AlSnF5 (P2/c) | r²SCAN | net magnetic moment μ 0.00 μ_B/atom